Crystal; Symmetry; Case; experimental value; Functional; Result
Bi3SbTe6; -; 2D sheet, uniaxial strain of +1.2% parallel to the shortest primitive vector; -; GGA-PBE; "lattice parameter a 4.441 Å; cell length b 7.592 Å; nearest-neighbor distance averaged over all atoms 3.081 Å; distance between the outermost atomic planes 7.513 Å; minimum distance from Te to its nearest neighbors 2.971 Å; longest Te–neighbour distance in the first coordination sphere 3.301 Å"
ordered AlP0.5Sb0.5; P4/mmm, No. 123; pressure: 1.5 GPa; -; GGA-PBEsol; "lattice parameter a 3.813 Å; unit-cell edge length c 5.352 Å; density ρ 4.412 g/cm3; nearest-neighbor distance averaged over all atoms 2.676 Å; minimum distance from Al to its nearest neighbors 2.676 Å; longest Al–neighbour distance in the first coordination sphere 2.696 Å"
ScBiFe2O6; C2/m, No. 12; -; -; GGA-PBEsol; "lattice parameter a 5.000 Å; cell length b 5.671 Å; unit-cell edge length c 7.367 Å; density ρ 7.353 g/cm3; nearest-neighbor distance averaged over all atoms 1.968 Å; conventional-cell β 93.59 deg"
SrCeO3; P3m1, No. 156; (0001)-plane biaxial strain: -2%; unstrained SrCeO3 (perovskite, Pnma): density = 5.854 g/cm³ (from unit-cell volume); GGA-PBE; "lattice parameter a 3.784 Å; unit-cell edge length c 6.209 Å; density ρ 5.945 g/cm3; nearest-neighbor distance averaged over all atoms 2.300 Å; minimum distance from Ce to its nearest neighbors 2.169 Å; longest Ce–neighbour distance in the first coordination sphere 2.541 Å"
ordered In0.6Ga0.4P0.6As0.4; Imm2, No. 44; -; -; GGA-PBEsol; "lattice parameter a 4.078 Å; cell length b 4.089 Å; unit-cell edge length c 29.05 Å; density ρ 4.981 g/cm3; nearest-neighbor distance averaged over all atoms 2.475 Å; minimum distance from In to its nearest neighbors 2.536 Å"
PdNi6Cu2Sn3; P-3m1, No. 164; pressure: 6 GPa; -; GGA-PBEsol; "lattice parameter a 4.149 Å; unit-cell edge length c 10.21 Å; density ρ 10.28 g/cm3; nearest-neighbor distance averaged over all atoms 2.498 Å; minimum distance from Ni to its nearest neighbors 2.475 Å; longest Ni–neighbour distance in the first coordination sphere 3.093 Å"
ordered Ge0.6Si0.4; R3m, No. 160; -; -; GGA-PBEsol; "lattice parameter a 3.938 Å; unit-cell edge length c 48.18 Å; density ρ 4.221 g/cm3; nearest-neighbor distance averaged over all atoms 2.393 Å"
Cd5S2SeTe2; R3m; +2% biaxial strain in the (0001) plane; -; GGA-PBEsol; "lattice parameter a 4.430 Å; unit-cell edge length c 52.44 Å; density ρ 5.367 g/cm3; nearest-neighbor distance averaged over all atoms 2.634 Å; minimum distance from Cd to its nearest neighbors 2.534 Å; longest Cd–neighbour distance in the first coordination sphere 2.815 Å"
hexagonal GeO2; -; (0001)-plane biaxial strain: +1%; unstrained GeO2 (α-quartz type, P3121): a = 4.987, c = 5.652 Å (299 K), density = 4.228 g/cm³ (298 K); GGA-PBEsol; "lattice parameter a 5.037 Å; unit-cell edge length c 5.665 Å; density ρ 4.187 g/cm3; nearest-neighbor distance averaged over all atoms 1.752 Å; minimum distance from O to its nearest neighbors 1.752 Å; longest O–neighbour distance in the first coordination sphere 1.758 Å"
ordered Zr0.5Ti0.5Se2; P2/m, No. 10; -; -; PBE+D3(BJ); "lattice parameter a 5.928 Å; cell length b 3.613 Å; unit-cell edge length c 6.265 Å; density ρ 5.630 g/cm3; nearest-neighbor distance averaged over all atoms 2.586 Å; conventional-cell β 90.07 deg"
SnGeSe2; Cmc21; +0.8% biaxial strain in the (100) plane; -; rev-vdW-DF2; "lattice parameter a 5.853 Å; cell length b 5.942 Å; unit-cell edge length c 11.99 Å; density ρ 5.565 g/cm3; nearest-neighbor distance averaged over all atoms 2.687 Å; minimum distance from Se to its nearest neighbors 2.614 Å"
Pb2ZrGeO6; Amm2, No. 38; (100)-plane biaxial strain: -2.4%; -; GGA-PBEsol; "lattice parameter a 7.748 Å; cell length b 5.719 Å; unit-cell edge length c 5.904 Å; density ρ 8.559 g/cm3; nearest-neighbor distance averaged over all atoms 1.996 Å; minimum distance from Pb to its nearest neighbors 2.446 Å"